Calculated properties

- Br3K5O2 [C2/m, No. 12]: r²SCAN+rVV10 calculated VBM–CBM gap 2.1 eV
- HgP2 [P63/mmc, No. 194]: optB86b-vdW magnetic moment per atom 0.0 Bohr magnetons per atom
- KPSr2 [R-3m, No. 166]: DFT (r2SCAN) calculated VBM–CBM gap 0.0 eV
- MgMnO2 [R-3m, No. 166]: a learned potential, Reuss's bound at 300 K, on a structure that the potential relaxed and DFT didn't bulk modulus in the Reuss approximation at room temperature computed with a machine-learned force field 156.8 GPa
- AuPd2Sb2Sc3Si [Imm2, No. 44]: DFT (PBEsol) calculated min. direct gap 0.63 eV
- CuSnZn [F-43m, No. 216]: r²SCAN, for the best-conducting or the mean polarisation (remark: above a zero of ε1 at 1.97 eV that is too damped to count) lowest plasmon energy for the most conductive or the average polarisation 13.79 eV
- HfOSe [P213, No. 198]: DFT (r2SCAN) formation enthalpy -2.6 eV per atom
- GaO [Aea2]: DD-r²SCANH with spin-orbit coupling offset of the lowest direct gap above the band gap computed with DD-r²SCANH 0.00 eV